Mo(110), with half a layer of O in threefold hollows (2×1), then modified (added Cl: 7.2 per nm²), recoil ejection of Cl from the surface, kick along the outward normal to the Cl atom, which has 3 Cl-Mo bonds to the surface and is outermost, 1.12 nm² cell at 0 K by r2SCAN molecular dynamics (remark: not checked against measurements) -> outward E_kin of Cl after escape (estimate for 4.559 eV recoil) 1.41 eV
rearranged form of amorphous Si3N4 with NH2 and NH, then modified (added HCl: 0.9 per nm²), recoil ejection of Cl from the surface, kick along the outward normal to the Cl atom, which has 1 Cl-Si bond to the surface and lies 0.42 Å below the highest atom, 1.16 nm² cell at 0 K by r2SCAN molecular dynamics (remark: not checked against measurements; the fragment may still share charge with the slab where its flight was stopped; a learned potential made the glass) -> outward E_kin of Cl after escape (estimate for 6.127 eV recoil) 0.29 eV